DFT results

monoclinic La₄C₄SO₃ [Cm, monoclinic] / RS-DDH+SOC / calculated band gap: 4.14 eV
trigonal MgZn₂S₃ [P3m1, trigonal], +0.5% biaxial strain in the (0001) plane / DD-r2SCANH / calculated band gap: 4.14 eV